{"formula": "HfZr3In2", "sg": "P-3m1", "xc": "revTPSS", "remark": "doubtful: it includes the strain energy of another functional's geometry", "formation energy referenced to the P63/mmc phases of Zr2In and Hf2In [meV atom⁻¹]": 0.793}